At the r2SCAN+SOC level, the (11-20) surface of MgScAu2Si2 (space group P-6m2) (6.3 Å film) shows an electron work function of 4.33 eV.